First-principles data

1. ZnCd4SSe4 (space group Imm2): DFT-PBEsol formation energy -0.59 eV atom⁻¹
2. Pb6SSe5 (space group C2/m): TPSS (remark: doubtful: it includes the strain energy of another functional's geometry) formation energy -0.58 eV atom⁻¹
3. RbAgBr2 (space group R-3m): DFT (LDA) formation energy -1.19 eV atom⁻¹
4. BaLaNO (space group R3m): AM05 formation energy -2.10 eV atom⁻¹
5. InAl3P2As2 (space group Cm): hybrid DFT (HSE06) formation energy -0.59 eV atom⁻¹
6. YScInN3 (space group P2/m): DFT (r2SCAN) formation energy -1.31 eV atom⁻¹
7. TaVWRu (space group P4mm): mBEEF formation energy -0.29 eV atom⁻¹
8. TeSe5 (space group C2): DFT (LDA) formation energy 0.00 eV atom⁻¹